{"formula": "Rb4CdW2O6F6", "sg": "R-3m", "xc": "HSE06", "calculated band-gap energy [eV]": 4.78}
{"formula": "LiMoN2", "sg": "R3m", "xc": "HSE06", "calculated band-gap energy [eV]": 0.00}
{"formula": "sodium neptunium oxide NaNpO₄", "sg": "C2/m, no. 12", "xc": "r2SCAN", "calculated band-gap energy [eV]": 1.36}
{"formula": "aluminum rhodium fluoride Al₄RhF₁₅", "sg": "R3̄, no. 148", "xc": "HSE06", "calculated band-gap energy [eV]": 4.53}
{"formula": "lead nickel fluoride Pb₂NiF₆", "sg": "I4/mmm, no. 139", "xc": "r²SCAN+U+rVV10", "calculated band-gap energy [eV]": 4.34}
{"formula": "CdGeIn₂N₄", "sg": "Pmn2₁, no. 31", "xc": "HSE06", "calculated band-gap energy [eV]": 1.44}
{"formula": "La-Pd-Bi compound La₂Pd₂Bi", "sg": "P4/mbm, no. 127", "xc": "r2SCAN", "calculated band-gap energy [eV]": 0.00}
{"formula": "tricalcium silicate", "sg": "P4/nmm, no. 129", "xc": "HSE06", "calculated band-gap energy [eV]": 5.39}